Simulation summary

With PBEsol, we obtain for Fe1 K2 Ru1 S6 (R3m) a compression modulus of 33 GPa.

With r2SCAN, we obtain for Ba3 O1 Sc1 (Pm-3m) a compression modulus of 27 GPa.

With MACE-MPA-0 (machine-learned potential), we obtain for Au2 Mn1 Ni6 Pd3 (Pmm2) a compression modulus of 157 GPa.

With SevenNet-0 (machine-learned potential), we obtain for Mg3NiPd2Ga3 (P-62m) a compression modulus of 88 GPa.

Calculations on Al1 Cu2 Ni1 (R3m) with PBEsol yield a compression modulus of 156 GPa.

Calculations on La2CSe (R-3m) with PBEsol yield a compression modulus of 84 GPa.

Calculations on Cr1 Ir4 Ti8 V3 (Pm-3m) with MACE-MPA-0 (machine-learned potential) yield a compression modulus of 174 GPa.

With SevenNet-0 (machine-learned potential), we obtain for Bi3SbO6 (Pc) a compression modulus of 36 GPa.

With SevenNet-l3i5 (machine-learned potential), we obtain for Hf3 N7 Nb2 Zr2 (R3m) a compression modulus of 269 GPa.

Calculations on Co1 Ni1 Ta1 (I4mm) with PBEsol yield a compression modulus of 235 GPa.

Calculations on Ag2 Cu2 In1 (R-3m) with PET-OMat-S (machine-learned potential) yield a compression modulus of 81 GPa.

With PET-OMat-S (machine-learned potential), we obtain for C1 Mn2 Sc1 Si2 Y1 (Cm) a compression modulus of 125 GPa.